DFT results

[r²SCAN+rVV10] Hf(NEt2)4 adsorbed on α-cristobalite SiO2(101) with 2.4 OSiMe3 and 2.4 OH per nm², coverage 0.61 per nm², intact (remark: one of several forms of this termination): net Bader charge of the adsorbate = 0.01 e, vacuum-level change caused by the adsorbate = 0.10 eV
[r²SCAN+rVV10] Hf(OiPr)4 adsorbed on bare Cu(111), molecular adsorbate, areal density 0.67 nm⁻²: net Bader charge of the adsorbate = -0.07 e, adsorbate-induced work function change = -1.29 eV
[rev-vdW-DF2] cyclo[CCHCHCHCHCH] adsorbed on Mo/Si-terminated tetragonal MoSi2(110): net Bader charge of the adsorbate = -1.44 e, work function change upon adsorption at one adsorbate per 1.25 nm² = -0.33 eV, upper end of the adsorbate's harmonic vibrational spectrum = 3095 cm⁻¹
[rev-vdW-DF2] iPr-amd adsorbed on Ni-terminated δ-Ni2Si(100) (axes b < a < c), iPr-amd: N,N'-diisopropylacetamidinate: net Bader charge of the adsorbate = -0.61 e, work function change upon adsorption at one adsorbate per 1.57 nm² = -1.02 eV, upper end of the adsorbate's harmonic vibrational spectrum = 3065 cm⁻¹
[r²SCAN+rVV10] SO2(ads) on clean Rh(111), molecular adsorbate, areal density 1.01 nm⁻²: net Bader charge of the adsorbate = -0.45 e, adsorbate-induced work function change = 0.65 eV
[rev-vdW-DF2] Ta((CH3)3CN)(N(CH3)2) adsorbed on N-terminated ε-TaN(10-11): net Bader charge of the adsorbate = -0.40 e, work function change upon adsorption at one adsorbate per 1.12 nm² = -1.01 eV, upper end of the adsorbate's harmonic vibrational spectrum = 3024 cm⁻¹
[rev-vdW-DF2] CH3C(O)CHCHC(CC)CC/Ru(10-11) adsorption system: net Bader charge of the adsorbate = -2.01 e, work function change upon adsorption at one adsorbate per 1.59 nm² = -0.40 eV, upper end of the adsorbate's harmonic vibrational spectrum = 3086 cm⁻¹
[rev-vdW-DF2] CH3NCCH adsorbate on a Sc/Si-terminated ScSi(010) slab (bulk axes c < a < b): net Bader charge of the adsorbate = -2.10 e, work function change upon adsorption at one adsorbate per 1.16 nm² = 0.10 eV, upper end of the adsorbate's harmonic vibrational spectrum = 2990 cm⁻¹
[rev-vdW-DF2] SiHOCH3* on Si-terminated NbSi2(10-12) (remark: the surface itself rearranges): net Bader charge of the adsorbate = -0.25 e, work function change upon adsorption at one adsorbate per 1.53 nm² = -0.27 eV, upper end of the adsorbate's harmonic vibrational spectrum = 3025 cm⁻¹
[r²SCAN+rVV10] NO/(2×1)-O/Mo(110) with half a monolayer of threefold-site O, molecular adsorbate, areal density 0.89 nm⁻² (remark: a bond of the surface opens): net Bader charge of the adsorbate = -1.22 e, adsorbate-induced work function change = 0.33 eV, adsorbate spin magnetic moment from Hirshfeld partitioning (absolute value) = 0.00 μ_B
[rev-vdW-DF2] Mo2N(001) slab (β phase, Mo/N termination) with MoNF3 adsorbed: net Bader charge of the adsorbate = -1.55 e, work function change upon adsorption at one adsorbate per 1.08 nm² = 0.50 eV, upper end of the adsorbate's harmonic vibrational spectrum = 832 cm⁻¹
[rev-vdW-DF2] atomic H adsorbed on Al/Ni-terminated NiAl(110) precovered with 6.4 Al(CH3) per nm², 0.94 nm² cell: net Bader charge of the adsorbate = -0.34 e, change in work function due to adsorption = -0.01 eV, upper end of the adsorbate's harmonic vibrational spectrum = 1125 cm⁻¹